MS2 predicts that MoTaC2 (space group R-3m) (at p = 9 GPa) has a D(E) averaged from about 0.2 eV below to about 0.2 eV above EF of 0.431 states/eV per atom and a mean carrier speed at the Fermi energy of 5.942 10⁵ m/s. r2SCAN predicts that Bi2In2Ni3 (space group C2/m) has a D(E) averaged from about 0.2 eV below to about 0.2 eV above EF of 0.474 states/eV per atom. vdW-DF gives SnGe3Te4 (space group Pm) (-3% equibiaxial strain in (001), other strain components zero) (remark: doubtful) a D(E) averaged from about 0.2 eV below to about 0.2 eV above EF of 0.082 states/eV per atom. revTPSS predicts that NiCoSi4 (space group R-3m) (+1.5% [0001] uniaxial strain) has a D(E) averaged from about 0.2 eV below to about 0.2 eV above EF of 0.179 states/eV per atom. PBE gives SbAgSn2Al2 (space group P-6m2) (fixed SbAgSn2In2 cell) (remark: doubtful: the k-mesh, or the interpolation on it, may be too coarse) a D(E) averaged from about 0.2 eV below to about 0.2 eV above EF of 0.401 states/eV per atom. PBEsol gives CuPt-type Ga2AsSb (remark: doubtful) a D(E) averaged from about 0.2 eV below to about 0.2 eV above EF of 0.021 states/eV per atom. PBEsol predicts that Mn2BaSrO5 (space group Pmmm) has a D(E) averaged from about 0.2 eV below to about 0.2 eV above EF of 0.143 states/eV per atom, a spin polarization near the Fermi level of 35.51 % and a maximum atom-resolved spin moment of 3.233 μB. r2SCAN predicts that ReWO6 (space group P4/mmm) has a D(E) averaged from about 0.2 eV below to about 0.2 eV above EF of 0.177 states/eV per atom. revPBE predicts that CoRu (space group P3m1) ((0001) in-plane biaxial strain of -1%) has a D(E) averaged from about 0.2 eV below to about 0.2 eV above EF of 1.069 states/eV per atom, a spin polarization near the Fermi level of -2.07 % and a maximum atom-resolved spin moment of 1.422 μB. r2SCAN predicts that Ge5C (space group P3m1) has a D(E) averaged from about 0.2 eV below to about 0.2 eV above EF of 0.072 states/eV per atom. PBEsol predicts that Ni3CoB2 (space group Fmm2) has a D(E) averaged from about 0.2 eV below to about 0.2 eV above EF of 0.726 states/eV per atom, a spin polarization near the Fermi level of -14.90 % and a maximum atom-resolved spin moment of 0.538 μB. r2SCAN gives hcp silver (space group P63/mmc) a D(E) averaged from about 0.2 eV below to about 0.2 eV above EF of 0.277 states/eV per atom and a mean carrier speed at the Fermi energy of 13.74 10⁵ m/s. AM05 predicts that L11 PdPt (at p = 3 GPa) has a D(E) averaged from about 0.2 eV below to about 0.2 eV above EF of 1.824 states/eV per atom and a mean carrier speed at the Fermi energy of 3.555 10⁵ m/s. PBEsol predicts that In2Ga3Sb5 (space group R3m) has a D(E) averaged from about 0.2 eV below to about 0.2 eV above EF of 0.036 states/eV per atom. PBEsol predicts that Al4Ni3Co (space group Im-3m) (+1% equibiaxial strain in (001), other strain components zero) has a D(E) averaged from about 0.2 eV below to about 0.2 eV above EF of 0.564 states/eV per atom, a spin polarization near the Fermi level of -19.10 %, a maximum atom-resolved spin moment of 0.627 μB, a total energy per atom referenced to zero strain of 2.569 meV per atom and a mean biaxial stress (tension positive) of 3.534 GPa. revPBE predicts that Ni2In-type InCu2 has a D(E) averaged from about 0.2 eV below to about 0.2 eV above EF of 0.180 states/eV per atom.